DFT results

With DFT-r2SCAN, we obtain for Li7P3S11 (P-1) an effective mass of electrons of 1.80 m₀.

Calculations on Mg₁₁Ir₄In₉ (Cmmm) with DFT-r2SCAN yield a PDOS(EF) of iridium 5d orbitals per eV per atom of Ir of 0.42, a PDOS(EF) of indium 5s orbitals per eV per atom of In of 0.083 and a PDOS(EF) of indium 5p orbitals per eV per atom of In of 0.42.